Formula, Space group, Functional, Mixing enthalpy with respect to Cm Ga₅AlSb₄As₂ and Cm Ga₅InSb₄As₂ [meV atom⁻¹]
Ga10AlInSb8As4, P1, PBEsol, -0.231